Task: estimate the r2SCAN+rVV10 result for the ligand transfer O* + SOF2 → O-SOF* + F*, which hands F to a top Mg atom (originally bonded to 5 O) on MgO (100) surface, no adsorbates (1.41 nm² slab cell) (remark: other bonds change too; the saddle may be that of another motion).
Answer: fluorine-magnesium distance in the transition-state geometry, for the bond that forms 1.96 Å, sulfur-oxygen distance in the transition-state geometry, for the bond that forms 1.47 Å, S-F separation at the saddle point (bond broken in the reaction) 4.41 Å and lower limit of the imaginary vibrational frequency at the transition state 76 cm⁻¹